Simulation summary

OsCo2Ge4Te2 (Pc)
functional: r2SCAN
ρ: 8.61 g cm⁻³
cohesion energy: 4.19 eV atom⁻¹
Fermi-level density of states: 0.04 per eV per atom

Cs6Cu12ScTi2Mo2ReTe8Se12S4 (Pm)
functional: r2SCAN
ρ: 4.99 g cm⁻³
E_hull (compound itself excluded from the hull): 89 meV/atom
cohesion energy: 3.72 eV atom⁻¹

Zn5Ni6La3 (Immm)
functional: r2SCAN
ρ: 7.71 g cm⁻³
E_hull (compound itself excluded from the hull): 36 meV/atom
cohesion energy: 3.70 eV atom⁻¹
Fermi-level density of states: 0.60 per eV per atom

La3Ga2Se7 (P3)
functional: r2SCAN+rVV10
ρ: 5.86 g cm⁻³
E_hull (compound itself excluded from the hull): 0 meV/atom
cohesion energy: 4.87 eV atom⁻¹

SnCoWTa (I4/mmm)
functional: r2SCAN
ρ: 13.11 g cm⁻³
E_hull (compound itself excluded from the hull): 147 meV/atom
cohesion energy: 6.02 eV atom⁻¹
Fermi-level density of states: 0.32 per eV per atom

Mo2WNb2O14 (Cm)
functional: r2SCAN+rVV10
ρ: 5.20 g cm⁻³
E_hull (compound itself excluded from the hull): 27 meV/atom
cohesion energy: 6.31 eV atom⁻¹

defect zinc-blende Si3P4
functional: r2SCAN
ρ: 2.64 g cm⁻³
cohesion energy: 4.08 eV atom⁻¹

BiPd (Pmma), without spin polarization
functional: r2SCAN+rVV10
ρ: 11.68 g cm⁻³
cohesion energy: 3.73 eV atom⁻¹
Fermi-level density of states: 0.489 per eV per atom
experiment: BiPd (sobolevskite, P63/mmc): density = 11.88 g/cm³ (X-ray density)

Ga2GeSe (I-42d)
functional: r2SCAN
ρ: 5.08 g cm⁻³
E_hull (compound itself excluded from the hull): -8 meV/atom
cohesion energy: 3.37 eV atom⁻¹

Fe3Al2Si4 (Cmcm)
functional: r2SCAN
ρ: 5.06 g cm⁻³
E_hull (compound itself excluded from the hull): 26 meV/atom
cohesion energy: 4.68 eV atom⁻¹
Fermi-level density of states: 0.17 per eV per atom

SrIn2(P2S6)2 (P2)
functional: r2SCAN+rVV10
ρ: 3.01 g cm⁻³
E_hull (compound itself excluded from the hull): 58 meV/atom
cohesion energy: 3.73 eV atom⁻¹

Mo9O23F8 (P1)
functional: r2SCAN+U+rVV10
ρ: 4.03 g cm⁻³
E_hull (compound itself excluded from the hull): 56 meV/atom

trimagnesium diborate (Mg3(BO3)2) (Pnnm)
functional: r2SCAN
ρ: 3.10 g cm⁻³
E_hull (compound itself excluded from the hull): -11 meV/atom
cohesion energy: 6.03 eV atom⁻¹
experiment: density = 3.06 g/cm³ (kotoite, calculated from X-ray cell)

TaCu2RbSe4 (Ama2)
functional: r2SCAN+rVV10
ρ: 5.65 g cm⁻³
E_hull (compound itself excluded from the hull): -11 meV/atom
cohesion energy: 4.37 eV atom⁻¹

ordered GeSe0.5S0.5 (P2_1/m)
functional: optB86b-vdW
ρ: 4.83 g cm⁻³
E_hull (compound itself excluded from the hull): 9 meV/atom

Th3Te (Pbcm)
functional: r2SCAN
ρ: 10.44 g cm⁻³
E_hull (compound itself excluded from the hull): 107 meV/atom
cohesion energy: 5.54 eV atom⁻¹
Fermi-level density of states: 1.08 per eV per atom